CsKTl₂Cl₈ [I4̄]; r2SCAN+rVV10; formation energy -1.4 eV per atom
Bi₆TaO₁₂ [R3̄]; r²SCAN; formation energy -1.6 eV per atom
MnFeGa [I4mm]; r²SCAN; formation energy -0.1 eV per atom
MgZn [Cmcm]; r²SCAN; states at the Fermi level per eV per atom of its element (Zn 3d) 0.004